| Crystal | Method | Remark | Electronic dielectric constant | Static dielectric constant |
|---|---|---|---|---|
| melt-quenched amorphous CaO–SiO2–Al2O3 (44.9 mol% CaO, 42.7 mol% SiO2, 12.4 mol% Al2O3) | r²SCAN+rVV10 | a learned potential made the glass | 2.66 | 8.47 |
| melt-quenched amorphous ZrO2-BaO (molar ratio 79:21) | r²SCAN+rVV10 | a learned potential made the glass | 4.22 | 20.3 |
| melt-quenched amorphous SiO2–Al2O3–B2O3 (66.7 mol% SiO2, 19.3 mol% Al2O3, 14 mol% B2O3) | r²SCAN+rVV10 | a learned potential made the glass | 2.25 | 4.46 |
| melt-quenched amorphous Ga2O3–SiO2–WO3 (34.2 mol% Ga2O3, 40.3 mol% SiO2, 25.5 mol% WO3) | r²SCAN+rVV10 | a learned potential made the glass | 2.87 | 7.70 |